First-principles data

1. α-cristobalite SiO2(101) surface with 4.9 single silanol groups/nm², reaction Y-O-H* + SiCl4 → Y-O-SiCl3* + HCl (next cycle's ligand exchange; following O-H* + YCp3 → O-Y(C5H5)2* + CpH and then O-Y(C5H5)2* + H2O → O-Y(C5H5)(OH)* + CpH and then O-Y(C5H5)(OH)* + H2O → O-Y(OH)2* + CpH; the grafted Y is bonded to three O and one OH of the surface), computational cell spanning 1.63 nm^2: HSE06-D3(BJ)//r²SCAN+rVV10 (remark: r2SCAN+rVV10 missed its lab check on barriers; a barrierless path may exist; a higher saddle may lie on the way; a surface group had already gained or lost an atom, unlike in the equation; the starting fragment isn't quite the equation's) ΔE‡ relative to the adsorbed reactants 0.67 eV, saddle-point energy relative to the reactant asymptote -0.47 eV, Ea,rev from an intermediate 1.33 eV, overall kinetic barrier (largest E_later − E_earlier over all pairs of states, counting desorption) 0.71 eV
2. a-In-Zn-O (cation ratio In:Zn = 5:1), O atom (bonded to 3 In; 3.27 Å from the defect) at an O vacancy holding two H (charge +2; as one H on metal and a hydroxyl; the missing O was bonded to 3 In; nearest metals In at 1.9 Å, In at 2.2 Å, In at 2.7 Å, In at 3.1 Å and In at 3.3 Å): HSE06 on r²SCAN geometries (remark: such values missed their lab check; a learned potential made the glass) ¹⁷O quadrupole coupling constant (C_Q) 6.02 MHz
3. single Cu adatom at an A step (with a square microfacet) of Ag(111): transition-state theory on PBEsol with r²SCAN+rVV10's prefactor (remark: the same calculation in r2SCAN+rVV10 missed its lab check on barriers; the prefactor is assumed, and may be tenfold off) step-edge exchange rate per path for adatom descent at 25 °C 1.3e+07 s⁻¹, step-edge exchange rate per path for adatom descent at 100 °C 1.4e+08 s⁻¹, step-edge exchange rate per path for adatom descent at 250 °C 2.2e+09 s⁻¹, step-edge exchange rate per path for adatom descent at 400 °C 1e+10 s⁻¹
4. the gas-phase abstraction SiH(N(CH3)2)3 + H → SiH(N(CH2)(CH3))(N(CH3)2)2 + H2: r²SCAN-D4//ωB97X-D3(BJ) ΔH_rxn at 298 K -66.8 kJ mol⁻¹
5. clean W(110) single-crystal surface, ordered monolayer of the thiol C6HF5S (R-SH → RS* + ½ H2, R = pentafluorophenyl), 3.54 × 10¹⁴ molecules/cm², 2 per cell: BEEF-vdW on rev-vdW-DF2 geometries (remark: not checked against measurements; a packing with broken molecules is lower, so the layer may not last) per-molecule reaction energy ΔEr (from the uncoated surface and gaseous reactant, ΔEr < 0 favorable) -2.38 eV
6. a 2-atom Al cluster on TiN(111), with a full layer of F in the places of the next N, lowest form found, unreacted with the surface: r²SCAN+rVV10 (remark: this method missed its lab check; the intact adatom is only metastable; rests on an intact structure that is metastable against reacting with the surface; an idealized termination) Eb = [n E_adatom/slab − E_cluster/slab − (n − 1) E_slab]/n 0.09 eV, E_(N−1) + E1 − EN (adsorbed clusters and isolated adatom) 0.18 eV
7. α-alumina in #167, Ta_i defect, spin-polarized, total moment 2 μB at charge state +1 and 1 μB at charge state 0: DD-r²SCAN (remark: such values missed their lab check) 0 K emission peak width (FWHM) for capture of a VBM hole by the 0 charge state 0.61 eV
8. cubic zinc-blende GaN with 12.5% of the cations substituted by Sr and 12.5% by Zr, zero stress, one Ga36Sr6Zr6N48 special quasirandom structure (SQS): HSE06 on r²SCAN+rVV10 geometries (remark: not checked against measurements; sensitive to the k-mesh or electronic state) total energy relative to the wurtzite structure 48.2 meV per formula unit